Simulation summary

HfZrO4 [Pc], Sr on Hf's site next to a vacancy of O, polar orthorhombic phase, Hf and Zr in alternate (001) planes, charge -1, spin 1/2, on the O site with 2 Hf and 1 Zr at a mean 2.11 Å, about C1 symmetry, nucleus: O with 2 Hf at 2.12 to 2.24 Å and 2 Zr at 2.15 to 2.21 Å, 2.21 Å from the atom with the most spin
functional: HSE06
¹⁷O A-tensor eigenvalue of smallest magnitude: -10.4 MHz
¹⁷O A-tensor eigenvalue of intermediate magnitude: -10.5 MHz
largest-magnitude principal value of the ¹⁷O hyperfine tensor: -15.0 MHz
core contribution to the ¹⁷O Fermi contact term: 0.84 MHz

α-Al2O3 [R-3c], Y on Al's site next to Zr on Al's site, charge -1, spin 1, about C1 symmetry, nucleus: O with 2 Al at 1.73 to 1.81 Å, 1 Y at 2.10 Å and 1 Zr at 2.14 Å, 2.14 Å from the atom with the most spin
functional: HSE06
¹⁷O A-tensor eigenvalue of smallest magnitude: 0.81 MHz
¹⁷O A-tensor eigenvalue of intermediate magnitude: 2.63 MHz
largest-magnitude principal value of the ¹⁷O hyperfine tensor: 6.30 MHz
core contribution to the ¹⁷O Fermi contact term: 0.42 MHz

monoclinic zirconia, Ga(Zr)–N(O) pair, charge +3, spin 1/2, on the O site with 3 Zr at a mean 2.09 Å, about C1 symmetry, nucleus: O with 1 Ga at 1.91 Å and 3 Zr at 2.21 to 2.29 Å, 2.72 Å from the atom with the most spin
functional: HSE06
¹⁷O A-tensor eigenvalue of smallest magnitude: 0.00 MHz
¹⁷O A-tensor eigenvalue of intermediate magnitude: 0.17 MHz
largest-magnitude principal value of the ¹⁷O hyperfine tensor: -7.04 MHz
core contribution to the ¹⁷O Fermi contact term: 1.73 MHz

HfO2 [Pca21], Sr on Hf's site next to Y on Hf's site, charge 0, spin 1/2, about C1 symmetry, nucleus: O with 2 Hf at 2.10 to 2.12 Å, 1 O at 2.33 Å and 1 Sr at 2.47 Å, with the most spin
functional: HSE06
remark: a lower, rearranged state exists; the electron may be partly the host's own
¹⁷O A-tensor eigenvalue of smallest magnitude: 57.9 MHz
¹⁷O A-tensor eigenvalue of intermediate magnitude: 59.3 MHz
largest-magnitude principal value of the ¹⁷O hyperfine tensor: -269 MHz
core contribution to the ¹⁷O Fermi contact term: 93.3 MHz